bare W(110), reaction MoOF4 → MoOF4* (between the inhibitors) at a full inhibitor layer of butanethiol (bound by BuSH → C4H9S* + ½ H2; 6.1 per nm²), less one molecule per cell,, 1.48 nm² cell / optB88-vdW//r²SCAN+rVV10 (remark: not checked against measurements; the reference layer relaxed to a lower form; the top may be a constrained point on the way into the layer) / E_TS relative to the separated reactants: -1.42 eV